Simulation summary

HCOOH* → HCOO* + H* on Mo(110) already carrying 10.7 × 10¹⁴ O adatoms/cm², slab cell with a surface area of 1.12 nm² by harmonic transition-state theory on r2SCAN+rVV10//rev-vdW-DF2 (remark: the same calculation in rev-vdW-DF2 missed its lab check on clean surfaces' barriers; the layer has a lower arrangement that the search missed; counts from the reactant's rearranged layer; the top may be too high, as its layer is in a higher form than the reactant's; any barrier to entering the layer is left out) → common logarithm of the reaction probability per surface collision from the gas phase at 300 °C, layer blocking not included -1.2
the reaction Ru(dmbd)(CO)3* → Ru(dmbd)(CO)2* + CO* on Ru(0001) precovered with 7.5 O per nm², 1.59 nm² cell, dmbd: 2,3-dimethylbutadiene by harmonic transition-state theory on r2SCAN+rVV10//rev-vdW-DF2 (remark: the same calculation in rev-vdW-DF2 missed its lab check on clean surfaces' barriers; may be too fast, as any rise to the separated fragments isn't counted) → common logarithm of the reaction probability per surface collision from the gas phase at 300 °C, layer blocking not included 0.0